Computed values

- N_O-F complex near the a-SiO2/a-InGaZnO4 interface, within non-crystalline InGaZnO4, 6.5 Å from interface no. 1: r2SCAN (remark: one site in one model; the glass itself may hold the carrier; includes a wider rearrangement of the stack; an unsure charge correction; the same calculation in HSE06 missed its lab check) Et − Ev (+4/+3), a-InGaZnO4 1.19 eV
- bare (110)-oriented tantalum surface, surface Ta atom (bonded to H and 10 Ta, and to 2 B of the adsorbate; level with the adsorbate-free surface's top heavy atom; one of 2 alike) beside reacted B2H6 (split into 2 × BH2 (on Ta) and 2 × H (on Ta)), adsorbed at an areal density of 0.81/nm²: RPBE ΔSCF on r²SCAN+rVV10 geometries (remark: its lab check passed, but had no case like this; other products may be lower) EB(Ta 4f7/2) (EF = 0, calibrated to one experimental line) 21.91 eV, Ta 4f7/2 BE shift from the substrate signal 0.34 eV
- 4-atom In cluster on hydroxylated monoclinic HfO2(-111), with 2.3 terminal OH and 2.3 bridging OH per nm², before reaction with the surface: r²SCAN+rVV10 (remark: this method missed its lab check) heaped or upright form energy, taken relative to the flat-lying form -0.02 eV
- Ti(OiPr)4 adsorbed on bare Cu2O(111), not dissociated, surface concentration 0.81E14 cm-2: RPBE-D3//r²SCAN+rVV10 (remark: not checked against measurements) electronic adsorption energy ΔE_ads, exothermic negative -3.29 eV
- ordered Ga0.5Al0.5Sb in P-4m2, interstitial Ni atom, ordered alloy: HSE06 (remark: a lower state may be missing; this method missed its lab check on levels) FWHM at 300 K of the luminescence from electron capture by a centre of charge +1 0.23 eV
- θ-CuAl2(001) slab with one Sc atom substituted at the Cu site 3.5 Å below its Al-terminated surface, off-site relaxation of Sc: BEEF-vdW on rescaled rev-vdW-DF2 geometries (remark: the same calculation in rev-vdW-DF2 missed its lab check on pure metals; in this small cell a structure with slid planes lies lower) Sc-for-Cu substitution energy vs. solid scandium and copper 1.14 eV
- the aqueous equilibrium [VO(C2H5NO2)(OH)2(H2O)2]⁺ + C2H5NO2 ⇌ [VO2(C2H5NO2)2(H2O)]⁺ + 2 H2O, ligand, in any protonation state: glycinate: ωB97M-V/C-PCM//B3LYP-D4 with no outer waters (remark: not checked against measurements, and ωB97M-V/SMD's mean absolute error on binding constants is 9.3 log units) base-10 logarithm of the equilibrium constant at 25 °C 6.7
- amorphous Si2N2O terminated with 1.7 NH2, 3.4 OH and 3.4 NH groups per nm², etch step (*NH)2(*O)Si(OH) + H2O(g) → (*NH)2Si(OH)2 + *OH (H2O breaking the Si-O back bond), Si site, starting coordination 2 O (1.62, 1.66 Å) + 2 N (1.70, 1.73 Å), rupture of the 1.66 Å bond, lateral cell area 1.18 nm²: transition-state theory on r²SCAN+rVV10 (remark: this method missed its lab check on barriers; a lower path may exist; its edge-sharing tetrahedra may be unusually reactive; one patch of a glass that a learned potential made; one site of one small amorphous model; the surface is metastable, as it has a lower form) log10(r/s⁻¹) for barrier crossing per vacant site from the gas at 1 Torr and 250 °C -11.8, log10(r/s⁻¹) for barrier crossing per vacant site from the gas at 1 Torr and 600 °C -6.0, log10 of the rate constant in s⁻¹ for reaction from the adsorbed state at 25 °C -23.1, log10 of the rate constant in s⁻¹ for reaction from the adsorbed state at 250 °C -7.7, log10 of the rate constant in s⁻¹ for reaction from the adsorbed state at 600 °C 0.4
- alpha-quartz silicon dioxide in P3221, P substituting for O: HSE06 (remark: this charge state isn't settled) closest phosphorus–oxygen distance, charge state +4 1.72 Å, P off-site displacement, q = +4 1.49 Å
- amorphous indium gallium oxide with an atomic In:Ga ratio of 3:1, Ga atom (bonded to 4 O; 2.92 Å from the defect) at interstitial H (charge -1; as H on metal; nearest metals In at 1.8 Å, In at 2.0 Å, Ga at 2.9 Å, In at 3.1 Å and In at 3.3 Å): r2SCAN (remark: such values missed their lab check; a learned potential made the glass; usually not the lowest form at this charge) ⁷¹Ga QCC (C_Q) 27.6 MHz, asymmetry ηQ of the quadrupole coupling tensor 0.43
- 4H-silicon carbide in P63mc, vanadium substituting for Si, 4H polytype, charge +1, on the Si site with 4 C at 1.89 to 1.90 Å, atom: C with 1 V at 1.91 Å and 3 Si at 1.91 Å, 1.9 Å from the defect: r²SCAN ΔSCF (remark: such values missed their lab check) C 1s core-level shift relative to the same site in the perfect crystal 0.47 eV, ΔEB(C 1s) relative to the perfect-crystal C site average 0.45 eV, C 1s BE shift due to initial-state effects, relative to the same lattice site in the pristine bulk 0.78 eV, ΔEB(C 1s) due to final-state effects (vs. the same site in the pristine host) -0.31 eV
- amorphous Ga-Zn oxide (Ga:Zn = 1:1), Ga atom (bonded to 4 O; 3.52 Å from the defect) at interstitial H (charge +1; as a hydroxyl; nearest metals Ga at 2.4 Å, Ga at 2.5 Å, Zn at 2.8 Å, Zn at 2.8 Å and Ga at 3.0 Å): HSE06 on r²SCAN geometries (remark: such values missed their lab check; a learned potential made the glass) ⁷¹Ga QCC (C_Q) 14.9 MHz
- amorphous gallium zinc oxide with an atomic Ga:Zn ratio of 1:2, O atom (bonded to 2 Ga and 2 Zn; 2.47 Å from the defect) at an O vacancy holding one H (charge +1; as H on metal; the missing O was bonded to 1 Ga and 3 Zn; nearest metals Ga at 1.8 Å, Zn at 2.3 Å, Zn at 2.4 Å, Zn at 2.5 Å and Zn at 3.6 Å): HSE06 on r²SCAN geometries (remark: such values missed their lab check; a learned potential made the glass) ¹⁷O quadrupolar coupling constant C_Q -2.30 MHz
- fluorinated anatase TiO2(101), with 5.2 terminal F and 5.2 bridging F per nm², C atom (bonded to 3 H and O) of intact adsorbed MeOH, adsorbed at an areal density of 0.86/nm²: PBEsol ΔSCF on r²SCAN+rVV10 geometries (remark: its lab check passed, but had no case like this) BE(C 1s) relative to E_vac of the surface prior to adsorption (single-line experimental calibration) 292.78 eV
- bare (110)-oriented molybdenum surface, C atom (in C10H24N3W; bonded to 3 H and C; one of 6 alike) of reacted W(NtBu)2(NMe2)2 (split into C10H24N3W (on Mo) and C2H6N (on Mo)), adsorbed at an areal density of 0.65/nm²: r²SCAN ΔSCF on r²SCAN+rVV10 geometries (remark: not checked against measurements; other products may be lower; the hole is probably overscreened in this small cell; a charge-transfer final state, so the main line may lie higher) core-level C 1s binding-energy shift (relative to C bonded to 3 H and C in gaseous W(NtBu)2(NMe2)2, after adding the adsorbate-free surface's work function) 0.21 eV, final-state (screening) part of the C 1s shift (relative to C bonded to 3 H and C in gaseous W(NtBu)2(NMe2)2, after adding the adsorbate-free surface's work function) -1.58 eV
- (Zn, Hf)-codoped w-Al0.67Sc0.33N with Zn on 8.33% and Hf on 8.33% of cation sites, stress-free, single Al24Sc16Hf4Zn4N48 special quasirandom structure, lowest-barrier path found without constraints for polarization reversal in 48 formula units: LDA (remark: not checked against measurements) energy barrier for polarization reversal 9.5 meV per formula unit
- hydroxylated monoclinic ZrO2(001) surface (7.5 bridging OH/nm²), O atom (in C4H10AlO; bonded to C and Al, and to Zr of the surface) of the adsorbed product of the step O-H* + AlMe2(OiPr) → O-AlMe(OiPr)* + CH4, adsorbed at an areal density of 0.93/nm²: HSE06 ΔSCF on r²SCAN+rVV10 geometries (remark: its lab check passed, but had no case like this; the product may have lower forms) BE(O 1s) relative to E_vac of the surface prior to adsorption (single-line experimental calibration) 536.03 eV, O 1s BE shift from the substrate signal 0.98 eV
- amorphous indium zinc oxide with an atomic In:Zn ratio of 1:2, Zn atom (bonded to 4 O; 3.95 Å from the defect) at an O vacancy with one H 2.9 Å away (charge -1; as H on metal; the missing O was bonded to 4 Zn; the metals nearest to the vacant site are Zn at 1.5 Å, Zn at 1.6 Å, Zn at 1.8 Å, Zn at 2.3 Å and Zn at 3.2 Å): HSE06 on r²SCAN geometries (remark: such values missed their lab check; a learned potential made the glass; it may ionize in a larger cell; metals trap two of the electrons, and in HSE06 such forms are almost never as stable as charge +1) ⁶⁷Zn NMR quadrupolar coupling parameter C_Q -31.0 MHz
- amorphous In-Zn oxide (In:Zn = 5:1), In atom (neighbours O at 2.18, 2.20, 2.22, 2.26 and 2.32 Å; H at 1.78 Å; nearest metal In at 3.08 Å; 1.78 Å from the defect) at interstitial H (charge -1; as H on metal; nearest metals In at 1.8 Å, In at 2.3 Å, In at 2.5 Å, In at 3.1 Å and In at 3.1 Å): r²SCAN ΔSCF (remark: not checked against measurements; a learned potential made the glass; usually not the lowest form at this charge; includes a lasting rearrangement of the glass; without the cell's charged background, about 0.2 eV higher per unit of positive charge) In 3d XPS binding energy shift vs. the mean over In atoms in the defect-free film 0.07 eV
- amorphous Ga2O3, Ga atom (neighbours O at 1.84, 1.88, 1.92 and 1.99 Å; nearest metal Ga at 2.72 Å; 1.82 Å from the defect) at an O vacancy with one H 2.5 Å away (charge 0; as H on metal; the missing O was bonded to 3 Ga; the metals nearest to the vacant site are Ga at 1.8 Å, Ga at 1.8 Å, Ga at 2.5 Å, Ga at 3.1 Å and Ga at 3.4 Å): HSE06 on r²SCAN geometries (remark: a learned potential made the glass; this form is never the stable one in HSE06) s-projected atomic spin population (PAW sphere) 0.018 electrons, p-projected spin density integrated over the atomic PAW sphere 0.027 electrons, d component of the site-projected spin magnetisation (PAW sphere) 0.011 electrons
- reaction Ni(EtCp)2* → Ni(EtCp)* + (EtCp)* on Al-terminated Ni2Al3(10-11): r²SCAN+rVV10//rev-vdW-DF2 (remark: the same calculation in rev-vdW-DF2 missed its lab check; may include the slab's own magnetism; DFT didn't follow the whole path; the saddle is mainly another motion than the bond's breaking) barrier height from the adsorbed reactant to the transition state 0.73 eV, ETS − E(gas-phase reactant) -1.06 eV
- gas-phase oxidative-addition pathway from RhCl3 + CH4 to RhH(CH3)Cl3: transition-state theory with Eckart tunneling on r²SCAN-D4//ωB97X-D3(BJ) (remark: the same calculation in ωB97M-V missed its lab check on rates; a ground state's spin is unsure; a lower saddle may exist; needs a change of spin, so may be far slower; may be far slower at low pressure; a path in another spin may be far faster) log10 of the high-pressure rate constant k∞ (cm³ molecule⁻¹ s⁻¹) on the triplet potential energy surface at T = 100 °C -19.5, log10 of the high-pressure rate constant k∞ (cm³ molecule⁻¹ s⁻¹) on the triplet potential energy surface at T = 200 °C -17.9, log10 of the high-pressure rate constant k∞ (cm³ molecule⁻¹ s⁻¹) on the triplet potential energy surface at T = 300 °C -16.8, log10 of the high-pressure rate constant k∞ (cm³ molecule⁻¹ s⁻¹) on the triplet potential energy surface at T = 400 °C -16.0
- bare, unpassivated (100) TiN, surface Ti atom (bonded to 5 N, and to Cl of the adsorbate; 0.1 Å below the adsorbate-free surface's top heavy atom; one of 2 alike) beside intact adsorbed HfCp2Cl2, adsorbed at an areal density of 0.86/nm²: RPBE ΔSCF on r²SCAN+rVV10 geometries (remark: its lab check passed, but had no case like this; its calibration, in a metal, may not carry over) EB(Ti 2p3/2) (EF = 0, calibrated to one experimental line) 454.88 eV
- 1T-hafnium disulphide, interstitial Pt atom: r²SCAN+rVV10 (remark: the spin is unsure; a lower state may be missing) number of unpaired electrons (q = +4) 0.0, number of unpaired electrons (q = +3) 1, number of unpaired electrons (q = 0) 0.0, μ_Pt in the PAW sphere at defect charge state q = +3 0.40 Bohr magnetons
- single W adatom on the Cu_0.75Ta_0.25 top layer of Cu(100): RPBE (remark: the same calculation in r2SCAN+rVV10 missed its lab check on metal adatoms; a lower site may have been missed; the adatom is metastable, as it's lower once it enters or rearranges the surface; the adatom is partly embedded, or the surface buckles under it; the added element's arrangement is assumed) Eb of the adatom relative to the free atom (negative = bound) -5.751 eV
- elementary step SiH3SiH* → SiH3* + SiH* on CoSi2(110) with mixed Co/Si termination: rev-vdW-DF2 (remark: not checked against measurements) ΔE of reaction with adsorbates at infinite separation -0.21 eV
- the first transition state in the aqueous cleavage of the Si-O bond of Si(OH)2-O in the ring Si(OH)2O(SiH2O)4 (a cluster model of SiO2) by H3PO4 with H3O⁺, 3 further explicit waters, etchant at 1 mol/L, its parts already together, associative path; at this point: Si-O forms: ωB97M-V/SMD//B3LYP-D4 bond order (Wiberg) of the Si–O linkage to the departing fragment 0.63, IAO net charge q(Si) of the central atom 1.90 e, IAO partial charge of the leaving oxygen atom -1.01 e, forming-bond Si–O Wiberg index 0.20
- niobium disilicide in P6222, Co diffusing by the vacancy mechanism, occupying the Si lattice site, associated with a missing Si atom: PBEsol on r²SCAN geometries (remark: not checked against measurements) binding energy of the solute–vacancy pair (positive values mean binding) 0.22 eV
- the reaction CH3N(C)CH2CHCH2* → CH3N(C)CH2CCH2* + H* on Ni(111): harmonic transition-state theory on optB88-vdW//rev-vdW-DF2 (remark: the same calculation in rev-vdW-DF2 missed its lab check on barriers) log10 of the forward rate constant in s⁻¹ at 200 °C 6.3, log10 of the forward rate constant in s⁻¹ at 300 °C 7.5, log10 of the forward rate constant in s⁻¹ at 400 °C 8.4, log10 of the reverse rate coefficient in s⁻¹ per surface site at 300 °C, for unit coverages of the reacting species 7.9
- the transition state for diffusion of S into the Si-terminated MnP-type RhSi(011) surface, axes b < a < c, 1.3 S atoms/nm², between its most stable site up to 2.15 Å deep and that 2.15 to 4.3 Å deep: rev-vdW-DF2 (remark: a whole plane shifted sideways, so it may depend on the slab's size; the saddle leads to a state with a displaced host atom) maximum relaxation distance of any host atom 2.07 Å, elastic strain energy stored in the host lattice 5.53 eV
- amorphous indium gallium oxide with an atomic In:Ga ratio of 1:1, O atom (bonded to 2 In and 1 Ga; 3.88 Å from the defect) at an O vacancy (charge 0; the missing O was bonded to 3 Ga; nearest metals Ga at 1.4 Å, Ga at 1.9 Å, Ga at 2.3 Å, In at 3.4 Å and Ga at 3.7 Å): r2SCAN (remark: not checked against measurements; a learned potential made the glass; with the core hole its sign may differ) initial-state O 1s core-level binding energy shift relative to the O average in the defect-free film -0.44 eV, initial-state O 1s core-level binding energy shift relative to the same atom in the defect-free structure 0.02 eV
- decomposition of surface-bound SiBr2I to surface-bound SiBrI and Br on Si-terminated ZrSi2(021) (c < a < b): r²SCAN+rVV10//rev-vdW-DF2 (remark: the same calculation in rev-vdW-DF2 missed its lab check; the saddle is mainly another motion than the bond's breaking) barrier height from the adsorbed reactant to the transition state 0.34 eV